At the SevenNet-0 (machine-learned potential) level, orthorhombic Ta2S5 (space group Cmmm, no. 65) (remark: doubtful: it relaxed to a cell whose proportions differ from the given one's by over 8%) shows a formation energy per atom of -0.7 eV atom⁻¹.
According to DFT (r2SCAN), Sc2FeCuCo4C2 (space group I4/mmm) (remark: doubtful: the cells may be in different spin or electronic states, so their differences needn't come from the stated change) has a formation energy per atom of -0.1 eV atom⁻¹.
According to DFT-PBEsol, Pt2Ag2Zn (space group I4/mmm) has a formation energy per atom of -0.2 eV atom⁻¹.
According to DFT (LDA), triclinic LuZn2SbSO5 (space group P1, no. 1) (remark: doubtful: it includes the strain energy of another functional's geometry) has a formation energy per atom of -2.0 eV atom⁻¹.
According to PET-MAD-S 1.6+D3(BJ) (machine-learned potential), monoclinic Ca2ICl3 (space group Cm, no. 8) has a formation energy per atom of -2.6 eV atom⁻¹.
At the DFT (r2SCAN) level, monoclinic MgHg2Se2Te (space group Cm, no. 8) shows a formation energy per atom of -0.6 eV atom⁻¹.
According to DFT (LDA), tetragonal MgCd2HgTe4 (space group I-42m, no. 121) has a formation energy per atom of -0.4 eV atom⁻¹.
According to DFT (r2SCAN), Sr3GeN3 (space group R-3) has a formation energy per atom of -0.8 eV atom⁻¹.
According to PET-OMAD-S (machine-learned potential), monoclinic CsScSe2 (space group C2/c, no. 15) has a formation energy per atom of -1.5 eV atom⁻¹.
At the DFT (LDA) level, orthorhombic Cd4ZnS3Se2 (space group Imm2, no. 44) shows a formation energy per atom of -0.6 eV atom⁻¹.
According to MACE-MPA-0+D3(BJ) (machine-learned potential), monoclinic BaSrSc2Te6 (space group Cm, no. 8) (remark: doubtful: it relaxed to a cell whose proportions differ from the given one's by over 8%) has a formation energy per atom of -1.2 eV atom⁻¹.
According to DFT (r2SCAN), tetragonal Zr4Ti4SiGe3 (space group I4mm, no. 107) has a formation energy per atom of -0.8 eV atom⁻¹.
At the DFT (LDA) level, tetragonal Mn4Al4SiGe3 (space group I4mm, no. 107) (remark: doubtful: it includes the strain energy of another functional's geometry) shows a formation energy per atom of -0.2 eV atom⁻¹.
According to DFT (LDA), Be2Br3I (space group Cm) has a formation energy per atom of -1.2 eV atom⁻¹.
At the hybrid DFT (HSE06) level, tetragonal TiHfCu2Ge4 (space group P4mm, no. 99) (remark: doubtful: it includes the strain energy of another functional's geometry) shows a formation energy per atom of -0.4 eV atom⁻¹.
At the hybrid DFT (HSE06) level, tetragonal In2Ga2BAs5 (space group I-4m2, no. 119) shows a formation energy per atom of -0.2 eV atom⁻¹.
According to hybrid DFT (HSE06), tetragonal Hf2NbCN2 (space group I4mm, no. 107) (remark: doubtful: it includes the strain energy of another functional's geometry) has a formation energy per atom of -1.3 eV atom⁻¹.
At the hybrid DFT (HSE06) level, YAgSe2 (space group C2/m) shows a formation energy per atom of -1.4 eV atom⁻¹.
At the DFT (LDA) level, cubic AuAgZn2 (space group Fm-3m, no. 225) shows a formation energy per atom of -0.2 eV atom⁻¹.
According to DFT-PBEsol, cubic In6Al2O (space group Fm-3m, no. 225) has a formation energy per atom of 0.0 eV atom⁻¹.
At the DFT (r2SCAN) level, rhombohedral ZrSn5N8 (space group R-3m, no. 166) (remark: doubtful: two programs disagree under PBEsol) shows a formation energy per atom of -0.2 eV atom⁻¹.
At the DFT (LDA) level, CuGa3As2Se2 (space group P-4m2) shows a formation energy per atom of -0.4 eV atom⁻¹.
According to DFT-PBEsol, orthorhombic InGa2Al2As5 (space group Imm2, no. 44) has a formation energy per atom of -0.3 eV atom⁻¹.
According to PET-MAD-S 1.6 (machine-learned potential), monoclinic HgSnZn2Te4 (space group C2/m, no. 12) has a formation energy per atom of -0.2 eV atom⁻¹.
At the DFT (r2SCAN) level, trigonal TlGa3Al2P6 (space group P3m1, no. 156) shows a formation energy per atom of -0.4 eV atom⁻¹.
According to DFT (LDA), rhombohedral La2PtSe (space group R-3m, no. 166) has a formation energy per atom of -1.5 eV atom⁻¹.
According to DFT (r2SCAN), orthorhombic BaZnAuGa2 (space group Imm2, no. 44) has a formation energy per atom of -0.5 eV atom⁻¹.
At the hybrid DFT (HSE06) level, tetragonal CsZnTlF4 (space group I4mm, no. 107) shows a formation energy per atom of -2.4 eV atom⁻¹.
According to OFR2, NbZrGe2As2 (space group P4mm) has a formation energy per atom of -0.7 eV atom⁻¹.
At the SevenNet-0 (machine-learned potential) level, trigonal Pd3Cu2Ag (space group P-3m1, no. 164) shows a formation energy per atom of -0.1 eV atom⁻¹.
According to rVV10, orthorhombic Ti2Ta2SeS (space group Imma, no. 74) has a formation energy per atom of -0.8 eV atom⁻¹.
According to SevenNet-0 (machine-learned potential), rhombohedral In3Ga2As2Sb3 (space group R3m, no. 160) has a formation energy per atom of -0.2 eV atom⁻¹.